Simulation summary

Within DFT-r2SCAN, orthorhombic Co5ZrP2 (No. 71) is found to have an avg. Bader charge (Zr) of 1.77 e, an avg. Bader charge (Co) of -0.08 e and an avg. Bader charge (P) of -0.68 e.
trigonal SnGa8In3 (No. 156) was studied in DFT-r2SCAN, where its avg. Bader charge (In) equals 0.21 e, its avg. Bader charge (Ga) equals -0.09 e and its avg. Bader charge (Sn) equals 0.10 e.
Within DFT-r2SCAN, cubic BiCoSc (No. 216) is found to have an avg. Bader charge (Sc) of 1.48 e, an avg. Bader charge (Co) of -0.77 e and an avg. Bader charge (Bi) of -0.71 e.
Within DFT-r2SCAN, cubic Zr7Sc (No. 225) is found to have an avg. Bader charge (Sc) of 1.14 e and an avg. Bader charge (Zr) of -0.16 e.
SrPt3In3 (P63/m) was studied in DFT-r2SCAN, where its avg. Bader charge (Sr) equals 1.45 e, its avg. Bader charge (Pt) equals -1.08 e and its avg. Bader charge (In) equals 0.60 e.
Within DFT-r2SCAN, monoclinic CuYSi3 (No. 10) is found to have an avg. Bader charge (Y) of 1.66 e, an avg. Bader charge (Cu) of -0.58 e and an avg. Bader charge (Si) of -0.36 e.
orthorhombic Co2YCP (No. 63) was studied in DFT-r2SCAN, where its avg. Bader charge (Y) equals 1.80 e, its avg. Bader charge (Co) equals 0.18 e, its avg. Bader charge (C) equals -1.33 e and its avg. Bader charge (P) equals -0.84 e.
Ba3Sn5 (Cmcm) was studied in DFT-r2SCAN, where its avg. Bader charge (Ba) equals 1.21 e and its avg. Bader charge (Sn) equals -0.73 e.
Within DFT-r2SCAN, Ba2Mg2Al15 (R-3m) is found to have an avg. Bader charge (Ba) of 1.08 e, an avg. Bader charge (Mg) of 1.52 e and an avg. Bader charge (Al) of -0.34 e.
Within DFT-r2SCAN, Hf6PtBi (Pm-3) is found to have an avg. Bader charge (Hf) of 0.68 e, an avg. Bader charge (Pt) of -2.59 e and an avg. Bader charge (Bi) of -1.48 e.
rhombohedral Al3Rh4Y (No. 166) was studied in DFT-r2SCAN, where its avg. Bader charge (Y) equals 1.63 e, its avg. Bader charge (Rh) equals -1.79 e and its avg. Bader charge (Al) equals 1.85 e.
Within DFT-r2SCAN, Ag2MnV2Se6 (C2/m) is found to have an avg. Bader charge (Ag) of 0.33 e, an avg. Bader charge (Mn) of 1.17 e, an avg. Bader charge (V) of 1.38 e and an avg. Bader charge (Se) of -0.77 e.
monoclinic C10H14Cl2N10O (No. 13) was studied in r2SCAN+rVV10, where its avg. Bader charge (C) equals 1.00 e, its avg. Bader charge (H) equals 0.43 e, its avg. Bader charge (O) equals -1.24 e, its avg. Bader charge (N) equals -1.32 e and its avg. Bader charge (Cl) equals -0.77 e.
Within DFT-r2SCAN, orthorhombic Sc4AsSe3 (No. 65) is found to have an avg. Bader charge (Sc) of 1.61 e, an avg. Bader charge (As) of -1.92 e and an avg. Bader charge (Se) of -1.51 e.
Ti2Zn5Sn (Pbam) was studied in DFT-r2SCAN, where its avg. Bader charge (Ti) equals 1.21 e, its avg. Bader charge (Zn) equals -0.35 e and its avg. Bader charge (Sn) equals -0.65 e.
monoclinic UBeBaN3 (No. 11) was studied in DFT-r2SCAN, where its avg. Bader charge (Ba) equals 1.44 e, its avg. Bader charge (Be) equals 1.70 e, its avg. Bader charge (U) equals 2.37 e and its avg. Bader charge (N) equals -1.84 e.
Within r2SCAN+rVV10, CsTl2SF (P21/m) is found to have an avg. Bader charge (Cs) of 0.84 e, an avg. Bader charge (Tl) of 0.50 e, an avg. Bader charge (S) of -1.02 e and an avg. Bader charge (F) of -0.83 e.
triclinic MoSr2O5 (No. 1) was studied in DFT-r2SCAN, where its avg. Bader charge (Sr) equals 1.62 e, its avg. Bader charge (Mo) equals 2.74 e and its avg. Bader charge (O) equals -1.20 e.
Within DFT-r2SCAN, monoclinic Ca6ON2F3 (No. 12) is found to have an avg. Bader charge (Ca) of 1.44 e, an avg. Bader charge (O) of -1.57 e, an avg. Bader charge (N) of -2.01 e and an avg. Bader charge (F) of -0.92 e.
Bi2MgTiO6 (P21/c) was studied in DFT-r2SCAN, where its avg. Bader charge (Bi) equals 1.96 e, its avg. Bader charge (Mg) equals 1.76 e, its avg. Bader charge (Ti) equals 2.32 e and its avg. Bader charge (O) equals -1.34 e.
rhombohedral AlZn2PdSc4 (No. 166) was studied in DFT-r2SCAN, where its avg. Bader charge (Sc) equals 1.46 e, its avg. Bader charge (Pd) equals -2.07 e, its avg. Bader charge (Zn) equals -1.22 e and its avg. Bader charge (Al) equals -1.32 e.
CaBe2Ge2-type Pd2SrSb2 was studied in DFT-r2SCAN, where its avg. Bader charge (Sr) equals 1.44 e, its avg. Bader charge (Pd) equals -0.66 e and its avg. Bader charge (Sb) equals -0.06 e.
Within r2SCAN+rVV10, orthorhombic Cs2OSeCl4 (No. 63) is found to have an avg. Bader charge (Cs) of 0.88 e, an avg. Bader charge (O) of -1.01 e, an avg. Bader charge (Se) of 1.64 e and an avg. Bader charge (Cl) of -0.60 e.
triclinic C12H30N2O14 (No. 2) was studied in r2SCAN+rVV10, where its avg. Bader charge (C) equals 0.49 e, its avg. Bader charge (H) equals 0.17 e, its avg. Bader charge (O) equals -0.90 e and its avg. Bader charge (N) equals 0.90 e.